{"formula": "Zn₂SeTe", "case": "sheet, using the Sn₂SeTe cell parameters", "xc": "PBE", "remark": "doubtful: a control may not isolate what it is meant to, or may not be quite as described", "E_vac − E_CBM [eV]": 4.00}
{"formula": "In₃Sb", "sg": "Pmm2", "xc": "PET-OMAD-S (machine-learned potential)", "remark": "doubtful: it relaxed to a cell whose proportions differ from the given one's by over 8%", "volume per atom [Å^3/atom]": 26.1}
{"formula": "Cu₂Se", "sg": "R-3m", "xc": "PBEsol", "remark": "without LO-TO splitting", "top zone-centre optical mode [cm-1]": 324}
{"formula": "VMnCa₂O₅", "sg": "Ima2", "xc": "PBE+U", "largest local spin magnetic moment μ_spin [μB]": 4.100}